First-principles data

| Formula | Symmetry | Functional | Volume [Å³ per atom] |
|---|---|---|---|
| BeSb2Si | #122 | DFT-r2SCAN | 24.6 |
| LuO3Rh | #62 | DFT-r2SCAN | 11.1 |
| Bi3In5 | #140 | DFT (LDA) | 27.0 |
| BeSiP2 | I-42d | DFT-r2SCAN | 16.7 |
| AlHf2Si2 | #71 | DFT-r2SCAN | 16.6 |
| Ga4Ni4Y3 | #71 | DFT-r2SCAN | 17.5 |
| Ba5Bi5In4 | #104 | r²SCAN+rVV10 | 36.4 |
| LaO3 | #63 | DFT-r2SCAN | 13.5 |
| C14 Laves phase Fe2Ta | - | DFT-r2SCAN | 13.4 |
| Hf2Sb3Sc3 | #193 | DFT-r2SCAN | 22.4 |
| AlAuY2 | #225 | DFT-r2SCAN | 23.7 |
| AlZn3Zr2 | #25 | DFT-r2SCAN | 17.2 |